Calculations on interstitial Ru in MgZnO2 (Pmc21) (an ordered alloy) with hybrid DFT (HSE06) yield a d_min(Ru–O), q = +4 of 1.91 angstrom, a d_min(Ru–O), q = +3 of 2.03 angstrom, a d_min(Ru–O), q = +2 of 2.15 angstrom and a d_min(Ru–O), q = 0 of 1.92 angstrom. With DFT (r2SCAN), we obtain for a Ru(i) center in C-type Dy2O3 a d_min(Ru–O), q = -2 of 2.02 angstrom. Calculations on a Ru(Si) center in zircon-type HfSiO4 with hybrid DFT (HSE06) yield a d_min(Ru–O), q = -2 of 1.91 angstrom, an off-center displacement of Ru (charge state -2) of 0.34 angstrom, a d_min(Ru–O), q = -3 of 1.97 angstrom, an off-center displacement of Ru (charge state -3) of 0.93 angstrom, a d_min(Ru–O), q = -4 of 1.97 angstrom and an off-center displacement of Ru (charge state -4) of 0.78 angstrom.